Simulation summary

When monoclinic Mg2Zn9GaSe12 (magnesium zinc gallium selenide) (#6) is calculated with r2SCANh, the ρ is 4.86 g/cm^3 and the formation energy with respect to competing phases is 60 meV per atom.